formula; system; method; remark; specific surface energy (mean of both faces, relative to the crystal and free HCl at 0 K) [J m⁻²]; ΔE vs. bulk m-phase (P21/c) and free HCl at 0 K [meV per cation]; E(parent bulk) − E(monoclinic P21/c bulk) [meV per cation]; energy of adsorption on the initially bare film, per HCl (negative when energetically favoured) [eV]
substrate-free Hf0.5Zr0.5O2 film 8 cation layers thick, cut parallel to the (110) plane of the monoclinic P21/c crystal; layered Hf/Zr ordering, 1 adsorbed HCl per face, 38 Å² surface cell; r2SCAN+rVV10; not checked against measurements; 0.75; 224.8; 0.4; -2.506